Simulation summary

When a surface Ti atom (bonded to H and 9 Ti, and to Si of the adsorbate; 0.1 Å above the adsorbate-free surface's top heavy atom) beside the adsorbed product of the step SiH4 → SiH3* + H* on adsorbate-free Ti (0001) facet (adsorbate coverage of 0.84 per nm²) is calculated with r²SCAN+rVV10 (remark: the product may have lower forms), the bond length Ti-H is 1.94 Å, the shortest bond length Ti-Ti is 2.81 Å, the longest bond length Ti-Ti is 2.99 Å and the bond length Ti-Si (to the adsorbate) is 2.58 Å.